First-principles data

When AlPb3La12 (P4/mmm, #123) is calculated with r²SCAN, the cell volume per atom is 32.4 Å3/atom.